First-principles data

DFT (PBEsol) gives SnSi₇ (R3m) a calculated HOMO-LUMO gap of 0.000 eV.
PBE+D3 predicts that Se-site I (site 2 of 3) in Mg₂Hg₂TeSe₃ (R3m) (1 in 12) has a calculated HOMO-LUMO gap of 0.000 eV.
DFT (LDA) predicts that Sb substituting for Se (next to 3 Hf) in HfSnS2Se2 (P3m1) (12.5% Sb) has a calculated HOMO-LUMO gap of 0.000 eV.
PBE0@PBE gives a neutral Te-on-W antisite defect in WMoSe₂Te₂ (P6̄m2) (24-atom cell) a calculated HOMO-LUMO gap of 0.789 eV.
DFT (PBEsol) gives SnGe7Si4 (P3m1) a calculated HOMO-LUMO gap of 0.000 eV.
DFT (PBE) gives N-site C (site 7 of 7) in GaSc₄Al₂N₇ (I4mm) (14.3% C) a calculated HOMO-LUMO gap of 0.000 eV.
DFT (LDA) predicts that In-site Ge (site 2 of 2) in InB₂N₃ (P3m1) (1 in 8) has a calculated HOMO-LUMO gap of 0.000 eV.
DFT (r2SCAN) gives tetragonal indium(II) telluride a calculated HOMO-LUMO gap of 0.190 eV.
DFT (PBEsol) gives Ge-site C (next to 4 Si) in SnSi₂Ge₃ (I4̄m2) (16.7% C) a calculated HOMO-LUMO gap of 0.000 eV.
HSE03 predicts that a neutral Se vacancy defect in Pb₂SeTe (P4mm) (32-atom cell) has a calculated HOMO-LUMO gap of 0.000 eV.
hybrid DFT (HSE06) predicts that a neutral As vacancy defect in CaMgAsBr (Pmm2) (32-atom cell) has a calculated HOMO-LUMO gap of 0.773 eV, a total magnetization of the cell of 1 μB and a largest local magnetic moment (spin contribution) of 0.056 μB.
PBEsol+D3(BJ) gives Cl substituting for S (site 1 of 2) in Sn2S3Te (Ima2) (1 in 12) a calculated HOMO-LUMO gap of 0.000 eV.
HSEsol predicts that a neutral W vacancy defect in MoWSSe₃ (P3m1) (24-atom cell) (remark: doubtful: the step to a band edge, which was taken from another method's bands, may not hold here) has a calculated HOMO-LUMO gap of 0.000 eV.
hybrid DFT (HSE06) predicts that Sn₂SeTe (R3̄m) (remark: doubtful: the k-points may have missed a band edge, or a crossing of bands) has a calculated HOMO-LUMO gap of 0.175 eV.
AM05 gives Sn₆Al₂Si₁₃Ge₂₁ (Cm) (close pair) a calculated HOMO-LUMO gap of 0.000 eV.
optB88-vdW predicts that a neutral Zn-on-Hg antisite defect in HgZnTe₂ (P6₃mc) (32-atom cell) has a calculated HOMO-LUMO gap of 0.160 eV.
DFT (r2SCAN) gives P-site Se (site 1 of 2) in Al₂PAs (R3m) (1 in 8) a calculated HOMO-LUMO gap of 0.000 eV.
rVV10 predicts that S-site Bi (site 3 of 3) in HfZrS₃Se (P3m1) (1 in 12) has a calculated HOMO-LUMO gap of 0.000 eV.
DFT (PBEsol) predicts that a neutral Mn vacancy defect in BaMnO₃ (barium manganese trioxide) (Pm3̄m) (40-atom cell) (remark: doubtful: the moment doesn't fit the electron count, so bands are partly filled on this k-mesh) has a calculated HOMO-LUMO gap of 0.000 eV.
DFT (PBEsol) predicts that Ge-site Sb in GeSi₃ (Amm2) (under +0.75% of biaxial strain in the (11-20) plane, 1 in 8) has a calculated HOMO-LUMO gap of 0.000 eV.
PBEsol+D3(BJ) predicts that a neutral N vacancy (site 3 of 8) in Sn2Si3GeN8 (Pm) (28-atom cell) has a calculated HOMO-LUMO gap of 0.000 eV.
HSE06@PBE gives tetragonal scheelite KO₄I a calculated HOMO-LUMO gap of 4.070 eV.
mBJ predicts that ZnGeN₂ (zinc germanium dinitride) (P3m1) has a calculated HOMO-LUMO gap of 0.084 eV.
DFT (PBE) gives Se substituting for As (site 4 of 6) in In5GaAs6 (Pm) (16.7% Se) a calculated HOMO-LUMO gap of 0.000 eV.
HSEsol predicts that K-site Ba in KPd₂O₃ (R3̄m) (1 in 8) has a calculated HOMO-LUMO gap of 1.095 eV, a total magnetization of the cell of 1 μB and a largest local magnetic moment (spin contribution) of 0.564 μB.
DFT (PBE) predicts that a neutral Se-on-Pb antisite defect in rock salt lead monoselenide (Fm3̄m) (32-atom cell) has a calculated HOMO-LUMO gap of 0.000 eV.
SCAN predicts that Ga₂AlSb₃ (P3m1) has a calculated HOMO-LUMO gap of 0.087 eV.
PBE0 predicts that S-site As (next to 3 W) in WMoS₂Te₂ (P3m1) (25% As) (remark: doubtful: the moment doesn't fit the electron count, so bands are partly filled on this k-mesh) has a calculated HOMO-LUMO gap of 0.000 eV, a total magnetization of the cell of 0.520 μB and a largest local magnetic moment (spin contribution) of 0.151 μB.
DFT (LDA) predicts that a neutral Ge interstitial in Ge₃Si (C2/m) (under +1% of biaxial strain in the (11-20) plane, 32-atom cell) has a calculated HOMO-LUMO gap of 0.000 eV.
DFT (PBE) gives Sb substituting for Hg (next to 4 Te) in Cd2Hg2SeTe3 (R3m) (1 in 8) a calculated HOMO-LUMO gap of 0.000 eV.
PBE0 gives O-site F in Li₂CuO₂ (dilithium cuprate) (Immm) (10% F) a calculated HOMO-LUMO gap of 1.612 eV, a total magnetization of the cell of 4 μB and a largest local magnetic moment (spin contribution) of 0.668 μB.
PBE0+D3(BJ)-ATM gives a neutral Te-on-Cu antisite defect in Na₂Cu₂TeO₆ (C2/m) (33-atom cell) a calculated HOMO-LUMO gap of 0.000 eV, a total magnetization of the cell of 1 μB and a largest local magnetic moment (spin contribution) of 0.738 μB.